First-principles data

At the r2SCAN+D3(BJ)-ATM level, HgMg3Se3Te (P3m1, #156) shows a cell volume per atom of 28.2 Å3/atom.